formula & space group & system & method & remark & result \\
\hline
MoPt2-type VPt2 & - & (100)-plane biaxial strain: -1.2% & GGA-PBE & - & electronic density of states near the Fermi level (within about 0.2 eV) 0.734 states/eV per atom; Fermi velocity averaged over the Fermi surface 4.302 10⁵ m/s; ΔE vs. the undeformed cell 6.618 meV/atom; mean in-plane stress (negative in compression) -6.029 GPa \\
CaIrO3-type gallium oxide & Cmcm & - & SevenNet-0+D3(BJ) (machine-learned potential) & - & structural energy difference relative to the C2/m form 229.4 meV/atom \\
CoAgCu & P3m1 & (0001) biaxial strain, ε∥ = -4.5%, ε⊥ = 0 & GGA-PBEsol & - & electronic density of states near the Fermi level (within about 0.4 eV) 0.762 states/eV per atom; largest local magnetic moment (spin contribution) 1.661 Bohr magnetons; ΔE vs. the undeformed cell 86.42 meV/atom \\
SnSi2C3 & I-4m2 & +2.4% biaxial strain in the (001) plane, other dimensions held & LDA & - & effective mass of electrons 0.28 m_0 \\
NiAl5 & C2/m & - & GGA-PBEsol & - & wavenumber of the lowest-lying optical phonon at the Brillouin zone centre (negative if imaginary) 112.5 cm⁻¹ \\
TiSnS4 & Imma & (100)-plane biaxial strain: +0.75% & GGA-PBE & - & first-shell S bond distance (max.) 2.644 Å; strain along the (100) plane normal -0.276 % \\
ordered Na0.25Li1.75O & Cm & (010)-plane biaxial strain: +1% & GGA-PBEsol & - & V/N 9.0 Å³/atom \\
PbGe5 & P3m1 & - & MACE-MPA-0 (machine-learned potential) & without LO-TO splitting & ω_max(Γ) 248 cm⁻¹ \\